First-principles data

monoclinic Ge2SbO6 (C2/c) by HSE06 hybrid DFT → calculated band gap 0.00 eV
CsCrAs2O7 (P21/c) by HSE06 hybrid DFT → calculated band gap 4.37 eV
tetragonal Pt5NpSi (P4/mmm) by r2SCAN meta-GGA → calculated band gap 0.00 eV
triclinic C10H14N8O2 (P-1) by r2SCAN+rVV10 → calculated band gap 1.53 eV
trigonal SrSiTeO6 (P-31c) by HSE06 hybrid DFT → calculated band gap 5.45 eV
Cs2PtBr2F4 (I4/mmm) by HSE06 hybrid DFT → calculated band gap 2.67 eV
monoclinic AuZnCuF6 (C2/c) by HSE06 hybrid DFT → calculated band gap 2.91 eV
monoclinic TiNi2Li3O6 (C2/m) by HSE06 hybrid DFT → calculated band gap 0.00 eV
monoclinic MnPbTl2Cl8 (P2/m) by r2SCAN+U+rVV10 → calculated band gap 0.00 eV
rhombohedral Bi8S9 (R-3m) by HSE06 hybrid DFT → calculated band gap 0.00 eV
monoclinic C10H11Cl2NO2 (Pc) by HSE06 hybrid DFT → calculated band gap 3.37 eV
triclinic C14H12N2O8 (P-1) by HSE06 hybrid DFT → calculated band gap 3.39 eV
tetragonal UTl4Te5 (I4/m) by HSE06 hybrid DFT → calculated band gap 0.00 eV
CaHAsO4·H2O (Pbcn) by HSE06 hybrid DFT → calculated band gap 6.28 eV
rhombohedral BaSe (R3m) by r2SCAN+rVV10 → calculated band gap 2.35 eV [measured: BaSe (phase not stated): band gap 3.42 eV (2 K, indirect, X-Γ)]
ZnMnSnO4 (P4122) by HSE06 hybrid DFT → calculated band gap 2.63 eV
monoclinic C7H6ClN5Zn (Cc) by HSE06 hybrid DFT → calculated band gap 4.56 eV
Na2MgCdCl6 (R3) by HSE06 hybrid DFT → calculated band gap 5.18 eV
C30H32N2 (P-1) by r2SCAN+rVV10 → calculated band gap 3.57 eV
tetragonal PbNa2F6 (P42/mnm) by HSE06 hybrid DFT → calculated band gap 5.68 eV
hexagonal Al3Pd2CoHf3 (P-62m) by r2SCAN meta-GGA → calculated band gap 0.00 eV
monoclinic ZrPaSe4 (C2/m) by HSE06 hybrid DFT → calculated band gap 0.79 eV
alpha-Sn3Co by r2SCAN meta-GGA → calculated band gap 0.00 eV [measured: Sn3Co (phase not stated): band gap 0 eV (metallic, no gap)]
triclinic PuNiAcS4 (P-1) by HSE06 hybrid DFT → calculated band gap 1.16 eV
rhombohedral VRb3O3Se (R3c) by HSE06 hybrid DFT → calculated band gap 4.23 eV
triclinic C18H28N2Si2 (P-1) by HSE06 hybrid DFT → calculated band gap 3.85 eV
CrTa2O5N (P21) by r2SCAN+U → calculated band gap 1.94 eV
triclinic KV4P7O24 (P-1) by HSE06 hybrid DFT → calculated band gap 3.28 eV
cubic AgLiPo (F-43m) by HSE06 hybrid DFT → calculated band gap 0.46 eV
orthorhombic Sc2LaSe4 (Cmcm) by HSE06 hybrid DFT → calculated band gap 0.00 eV
tetragonal TcLi2F6 (P42/mnm) by HSE06 hybrid DFT → calculated band gap 4.37 eV
monoclinic C7H7NO6Zn (C2/c) by HSE06 hybrid DFT → calculated band gap 4.79 eV